DFT (PBEsol) gives Hg substituting for Al (site 3 of 3) in InAl5Sb6 (P2) (1 in 10) an energy of substitution of 0.77 eV.
DFT (PBEsol) predicts that Ge substituting for P in Y2PCl3 (P4/mmm) (1 in 4) has an energy of substitution of 1.35 eV.
SCAN gives selenium-site antimony (SbSe) (site 2 of 3) in a sheet of W3Se5S (site fraction 1/20) (remark: doubtful: it includes the strain energy of another functional's geometry) an energy of substitution of 2.26 eV.
DFT (PBEsol) gives Cd substituting for Zn in ZnSiO3 (R32) (1 in 8) an energy of substitution of 1.59 eV.
PET-MAD-S 1.6 (machine-learned potential) predicts that yttrium-site zirconium (ZrY) in C15 YIr2 (Fd-3m) (site fraction 1/8) has an energy of substitution of 0.46 eV.
MACE-MPA-0 (machine-learned potential) gives zinc-site gold (AuZn) in magnesium zinc oxide Mg3ZnO4 (Cmmm) (site fraction 1/4) an energy of substitution of 4.69 eV.
r2SCAN+D3(BJ)-ATM gives Ge substituting for Ga (site 2 of 3) in InGaN2 (Cm) (1 in 9) an energy of substitution of 1.49 eV.
DFT-LDA predicts that Sb substituting for Nb in Li2NbOsO6 (R-3) (1 in 4) (remark: doubtful: it includes the strain energy of another functional's geometry) has an energy of substitution of 5.86 eV.